DFT results

With PW91, we obtain for chalcopyrite silver gallium diselenide (110) (8.6 Å thick) an ionization potential of 5.73 eV.
With hybrid DFT (HSE06), we obtain for Mg3STe2 (11-20) in P-3m1 (10.0 Å thick) an ionization potential of 5.11 eV.
Calculations on a sheet of In5GaTe6 with DFT-LDA yield an ionization potential of 5.57 eV.
Calculations on aluminium oxide (11-20) in R-3 (7.2 Å thick) with HSE06@PBE yield an ionization potential of 8.59 eV.
Calculations on barium hydride chloride (100) in P4/nmm (4.3 Å thick) with DFT (PBEsol) yield an ionization potential of 5.34 eV.
Calculations on the (11-20) surface of In3Al2P5 in R3m (4.1 Å film) with DFT (PBE) yield an ionization potential of 5.69 eV.
With vdW-DF-C09, we obtain for InGaO3 (0001) in R-3 (9.4 Å thick) an ionization potential of 6.50 eV.
With DFT (r2SCAN), we obtain for a sheet of CdP2SnS6 in R-3 (2-layer stack) an ionization potential of 5.77 eV.